First-principles data

r2SCAN+rVV10 run on tetragonal Ga2GeTe (I-42d) finished: volume = 26.1 Å³/atom